Compound & Symmetry & System & Functional & Result \\
\hline
Cu$_{2}$Au$_{3}$Al$_{2}$ & Immm & - & DFT (r2SCAN) & shortest Cu–Cu distance 2.36 Å; distance between the nearest copper and aluminum atoms 2.47 Å; distance between the nearest copper and gold atoms 2.71 Å \\
C$_{4}$H$_{16}$ClN$_{8}$NpO$_{6}$ & C2/c & 237Np Mössbauer resonance & r2SCAN+rVV10 & Np isomer shift relative to NpAl$_{2}$ -20 mm/s \\
TaNiAs$_{2}$ & Pnma & - & DFT (r2SCAN) & imaginary part of the dielectric constant due to interband transitions at 3 eV 14; imaginary part of the dielectric constant due to interband transitions at 5 eV 14 \\
CaYPd$_{2}$Ga$_{2}$ & P$\bar{3}$m1 & - & DFT (r2SCAN) & formation energy -0.82 eV per atom \\
Na$_{2}$SrThF$_{8}$ & I$\bar{4}$m2 & - & DFT (r2SCAN) & electron effective mass in the ab plane 2.1 m_e; electron effective mass along c 2.7 m_e \\
Ti5NbBi2 & P-4m2 & - & DFT (r2SCAN) & size of the spin moment per titanium atom with spin-orbit interaction included 0.67 μ_B; total spin magnetization with SOC 4.53 μB per formula unit \\
YGaCl4 & C2/c & - & r2SCAN+rVV10 & electric field gradient V$_{zz}$ at Y -4.38 ×10²¹ V/m²; Y quadrupolar asymmetry parameter η$_{Q}$ 0.32; electric field gradient V$_{zz}$ at Ga -2.84 ×10²¹ V/m²; Ga quadrupolar asymmetry parameter η$_{Q}$ 0.34; modulus of the gallium nuclear quadrupole coupling e²Qq/h 11.7 MHz; position of the highest-frequency peak in the gallium NQR spectrum 5.98 MHz \\
Fe$_{2}$IrO$_{6}$ & Pnnm & - & hybrid DFT (HSE06) & calculated E$_{gap}$ 1.56 eV \\
RuSi$_{4}$P$_{4}$ & P1 & - & DFT (r2SCAN) & m$_{e}$* (31° from [001]) 0.23 m_e; effective electron mass at 43° to the ab-plane normal 0.46 m_e; effective electron mass at 26° to the b* axis 2.9 m_e \\
MoPd$_{2}$Au$_{2}$ & P$\bar{3}$m1 & - & DFT (r2SCAN) & formation energy -0.02 eV per atom \\
Rh7Te & Fm-3m & - & DFT (r2SCAN) & 400–700 nm absorption cross section per volume of a sphere in water in the small-particle limit 8.6 μm²/μm³; 700–1350 nm absorption cross section per volume of a sphere in water in the small-particle limit 2.3 μm²/μm³ \\
ZnNiMnO(PO4)2 & Pnma & - & r2SCAN+U & m$_{e}$* along b 0.34 m_e; a-axis electron effective mass 18 m_e \\